DFT results

When HCO adsorbed on Rh(111) precovered with 9.9 F per nm² (1.01 nm² cell) is calculated with r²SCAN+rVV10//rev-vdW-DF2 (remark: the same calculation in rev-vdW-DF2 missed its lab check on clean surfaces; an adsorbed state may be short-lived; the slab's lower magnetic state isn't used), the change in adsorption energy from the clean surface (positive if weaker) is 0.25 eV. We ran PBE0-D3(BJ)/SMD//B3LYP-D4 on aqueous-phase Si–C scission by F⁻ in the SiF3-C(SiH3)3 cluster model of SiC or SiCO (3 additional explicit water molecules, 1 M etchant, associative mechanism) (remark: this method missed its lab check; the change with temperature is unreliable; rough, as its top isn't a saddle) and found that its log10 of the Eyring rate per bond in s⁻¹ (80 °C, 1 mol/L of etchant) is -1.0. We ran r2SCAN on H_i near the Si3N4/GaN interface, both polar faces of GaN (4.7 Å into the amorphous Si3N4 from interface 2, the N face, (000-1), of GaN against Si3N4, bonded to 1 N at charge +1, bonded to 1 Si at charge -1, Fermi level at the VBM of GaN, against H2 molecules) (remark: one site in one model; not checked against measurements) and found that its formation energy (charge +1) is -2.43 eV and its formation energy (charge -1) is 2.60 eV. When Mg_Al in theta-aluminium oxide in C2/m (on Al bonded to 6 O at 1.93 Å on average, magnetization 2 μB per cell at charge +1 and 1 μB per cell at charge 0) is calculated with HISS + one-dimensional multiphonon theory with HSE06 coupling (remark: from an extrapolated curve; near or past the s-wave limit, so it only shows fast capture; such values missed their lab check badly, and real capture can be far faster), the direct multiphonon capture cross-section at 300 K (hole capture at charge 0) is 4.4e-15 cm². We ran r²SCAN+rVV10 on the reaction Si-N + HCl → Si-Cl + H-N of one molecule with one Si-N bond in non-crystalline Si4O5N2 (at one 1.84 Å bond picked for a low product, with the attacked Si bonded to 3 O and 1 N, and the leaving N to 3 Si at angles of 110° and 142° to the bond, with the molecule beside it, before it reacts) (remark: a learned potential made the glass) and found that its Bader charge of the attacked Si is 3.17 e, its Bader charge of the leaving N is -2.24 e, its Bader charge of the molecule's Cl is -0.35 e and its Bader charge of the transferred H is 0.34 e. We ran rev-vdW-DF2 on Al(C2H5)2Cl on Al/Cu-terminated η2-CuAl(001) (axis setting b < c < a) and found that its Al-Cl bond length within the adsorbate is 2.38 Å. We ran RPBE//rev-vdW-DF2 on the reaction Si2H6* → 2 SiH3* on Si-terminated tetragonal WSi2(112) precovered with 4.0 N(CH3)2 per nm² (1.24 nm² cell) (remark: DFT didn't follow the whole path) and found that its reverse activation barrier from the separately adsorbed products is 1.92 eV, its energy of the transition state relative to the gas-phase reactant is 2.56 eV and its energy of the transition state less that on the clean surface, both relative to the gas is 1.62 eV. When Ga interstitial migration in calcium difluoride in Fm-3m (path: the lowest for long-range travel, charge +3) is calculated with HSE06 (remark: depends on the cell's size; not checked against measurements), the lowest principal value of the saddle's elastic dipole less the ground state's orientation average (positive if it expands the crystal) is 0.2 eV, the middle principal value of the saddle's elastic dipole less the ground state's orientation average (positive if it expands the crystal) is 2.0 eV and the highest principal value of the saddle's elastic dipole less the ground state's orientation average (positive if it expands the crystal) is 19.6 eV.